Calculated properties

PBEsol on r2SCAN geometries gives La_i in amorphous MgAl2O4 (E_F at midgap) (remark: not checked against measurements; a learned potential made the glass) a stable charge state q of 3 e.
r²SCAN predicts that an O atom (bonded to 3 In and 1 Zn; 3.82 Å from the defect) at an O vacancy holding one H (charge -1; as H on metal; the missing O was bonded to 1 In and 3 Zn; nearest metals Zn at 1.9 Å, Zn at 2.0 Å, Zn at 2.1 Å, In at 2.2 Å and Zn at 3.1 Å) in a-InZnO (In:Zn = 1:3) (remark: such values missed their lab check; a learned potential made the glass; it may ionize in a larger cell; metals trap two of the electrons, and in HSE06 such forms are almost never as stable as charge +1) has a ¹⁷O quadrupole coupling C_Q (eQV_zz/h) of 2.35 MHz and an asymmetry η_Q of the quadrupole coupling tensor of 0.63.
r²SCAN gives Ru (P63/mmc) (fully relaxed (11-22)[-1-123] shear deformation) (remark: past the first instability in r2SCAN) a shear stress (true) at 10.5% applied shear strain of 21.3 GPa, a shear stress (true) at 12.2% applied shear strain of 23.3 GPa, a shear stress (true) at 14% applied shear strain of 24.6 GPa, a shear stress (true) at 15.1% applied shear strain of 24.8 GPa, a shear stress (true) at 16.3% applied shear strain of 24.7 GPa and a shear stress (true) at 17.5% applied shear strain of 23.8 GPa.
PBEsol ΔSCF on r2SCAN+rVV10 geometries gives a Cl atom (in ClHO2V; bonded to V) of the adsorbed product of the step O-VOCl2* + H2O → O-VOCl(OH)* + HCl (earlier: VOCl3 binds at O-H and loses Cl as HCl) on SiO2(101) (α-cristobalite, single SiOH: 4.9 nm⁻²) (coverage 0.61 × 10¹⁴ cm⁻²) (remark: not checked against measurements; the product may have lower forms) a chemical shift ΔE_b of the chlorine 2p3/2 binding energy relative to chlorine bonded to vanadium in VOCl3 vapour of -1.16 eV.
ωB97X-D3(BJ) gives the post-reactive complex for SiF2(CH2CH3)2 + Zn(C2H5)2 → SiF(CH2CH3)3 + Zn(C2H5)F (ligand exchange, gas phase) (in the singlet electronic state) a relative entropy at 298 K and 1 bar (vs. separated reactants) of -170.4 J/(mol K) and a Hirshfeld partial charge summed over the first reactant's atoms of -0.24 e.
r²SCAN gives Si (Fd-3m) with Cd on 0.781% of the Si sites (3.9×10²⁰ cm⁻³) (periodic array of neutral dopants, at the undoped r2SCAN lattice) a ⟨Δa/a⟩ expected on full cell relaxation of 0.127 % and a relative change in lattice parameter per unit dopant concentration of 3.28 Å^3.
r2SCAN+rVV10 gives an O atom (in C9H21O3Ti; bonded to C and Ti) of the adsorbed product of the step Ti(OiPr)4 → Ti(OiPr)3* + OiPr* on pristine (-111) facet of m-HfO2 (coverage 0.76 × 10¹⁴ cm⁻²) (remark: the product may have lower forms) an O–C bond length of 1.42 Å, an O–Ti bond length of 1.78 Å and a perpendicular height above the outermost heavy atom of the adsorbate-free substrate of 2.6 Å.
r2SCAN-D4/SMD//B3LYP-D4 predicts that the Sn-O bond-breaking step in wet etching of a tin-oxo resist by aqueous NH3 (cluster model Sn(CH3)(OH)2-OSn(OH)2CH3) (3 extra explicit H2O, [etchant] = 1 M, incoming ligand coordinates to the metal first) (remark: this method missed its lab check; includes the metal's uptake of water; the metal may hold too few waters; forms with a further bridge, which can be much lower, were left out) has a Gibbs free energy of the reactant complex relative to the separated reactants at 25 °C of -26.2 kJ/mol, a Gibbs energy of activation Δ‡G for TS1 measured from the isolated reactants (formation of the Sn-N bond, 25 °C) of 2.0 kJ/mol, a Gibbs free energy of the intermediate (bond intact, new non-water ligand on the metal) relative to the separated reactants at 25 °C of -39.2 kJ/mol, a ΔG(isolated reactants → transition state 2) for cleavage of the Sn–O bond at 25 °C of -16.2 kJ/mol and a ΔG_PC relative to isolated reactants (T = 25 °C) of -23.2 kJ/mol.
CCSD(T)//ωB97X-D3(BJ) predicts that gaseous MoI4 (name: molybdenum tetraiodide) (remark: not checked against measurements; this method's vertical and adiabatic electronic energies are in an impossible order, so at least one is poor) has an IE_v of 7.70 eV and an adiabatic IP of 7.84 eV.
DD-PBE0 on HSE06 geometries gives Ge on Y's site next to interstitial O in cubic Y2O3 (Ia-3) (charge 0, spin 1/2, on the Y site with 6 O at a mean 2.28 Å, about C1 symmetry, nucleus: Y with 7 O at 2.18 to 2.61 Å, 2.18 Å from the atom with the most spin) (remark: this charge is never the stable one; the isotropic part lacks core polarization) an isotropic HFCC of ⁸⁹Y of 2.95 MHz and an axial component b of the ⁸⁹Y hyperfine tensor (where A∥ = a + 2b) of -0.46 MHz.
HSE predicts that the beryllium-carbon pair (Be_Al–C_N) in wurtzite AlN (P63mc) (ground-state configuration in each charge state) (remark: a doubtful electronic state; not checked against measurements) has a defect level E(0/-1) − E_v, hydrostatic strain with ΔV/V₀ = -1.5% of 1.743 eV, a defect level E(0/-1) − E_v, hydrostatic strain with ΔV/V₀ = +1.5% of 1.761 eV, a defect level E(0/-1) − E_v, (001) biaxial strain of -2% of 1.922 eV, a defect level E(0/-1) − E_v, (001) biaxial strain of +2% of 1.574 eV, a thermodynamic transition level (0/-1) relative to the valence band maximum, uniaxial stress along [100] giving -1% strain, energetically preferred orientation of 1.797 eV and a thermodynamic transition level (0/-1) relative to the valence band maximum, uniaxial stress along [100] giving +1% strain, energetically preferred orientation of 1.727 eV.
r²SCAN predicts that V (Im-3m) (in tension along [111], other stresses relaxed) has a transverse strain perpendicular to the loading direction and to [1-10] at 1% tensile strain of -0.5 %, a transverse strain perpendicular to the loading direction and to [1-10] at 2.5% tensile strain of -1.1 %, a transverse strain perpendicular to the loading direction and to [1-10] at 5% tensile strain of -2.1 %, a transverse strain perpendicular to the loading direction and to [1-10] at 5.6% tensile strain of -2.4 %, a transverse strain perpendicular to the loading direction and to [1-10] at 6.2% tensile strain of -2.7 % and a transverse strain perpendicular to the loading direction and to [1-10] at 6.9% tensile strain of -3.0 %.
HSE predicts that the manganese-zinc pair (Mn_Ga–Zn_Ga) in hexagonal GaN (charge 0, spin 3/2, about Cs symmetry, nucleus: Mn with 4 N at 1.81 to 1.94 Å, part of the defect and with the most spin) (remark: transition-metal guests' couplings missed their lab check; the orbital term is left out, and may be large) has a ⁵⁵Mn Fermi contact parameter of -91.4 MHz and an A_aniso(⁵⁵Mn) (A∥ = A_iso + 2A_aniso) of -40.8 MHz.
PBEsol ΔSCF on r2SCAN+rVV10 geometries predicts that an N atom (bonded to 2 H, and to Si of the surface) of intact adsorbed NH2 on H-terminated Si(100)-(2×1) (one H per dimer atom) (coverage 0.85 × 10¹⁴ cm⁻²) (remark: its lab check passed, but had no case like this; at best metastable, as a reacted form is lower; a bond of the surface opens) has a binding energy E_b of the nitrogen 1s level with respect to the vacuum level of the surface without adsorbates (calibrated to one measured line) of 403.03 eV.
r2SCAN+rVV10 on rev-vdW-DF2 geometries gives an ordered monolayer of the carboxylic acid C12H25NO2 (R-COOH → RCOO* + ½ H2, R = 11-aminoundecyl) on clean Ta(110) (molecular coverage 4.35 nm⁻², 1 per periodic cell) (remark: not checked against measurements; a carboxylate has bent over, and binds through its carbon too) a reaction energy per molecule relative to the uncoated surface and gas-phase molecules (negative = favorable) of -4.66 eV.
HSE06 ΔSCF on r2SCAN geometries gives an O atom (neighbours Ga at 1.91 Å (which has 4 O), In at 2.05 Å (5 O), In at 2.14 Å (5 O); 2.52 Å from the defect) at an O vacancy holding one H (charge -1; as H on metal; the missing O was bonded to 2 In, 1 Ga and 1 Zn; nearest metals Ga at 1.9 Å, Zn at 2.1 Å, In at 2.2 Å, In at 2.4 Å and In at 3.6 Å) in amorphous InGaZnO_x (In/Ga/Zn molar ratio 3/2/1) (remark: not checked against measurements; a learned potential made the glass; it may ionize in a larger cell; metals trap two of the electrons, and in HSE06 such forms are almost never as stable as charge +1; without the cell's charged background, about 0.2 eV higher per unit of positive charge) an oxygen 1s core-level binding energy minus its mean value in the film without defects of -0.80 eV.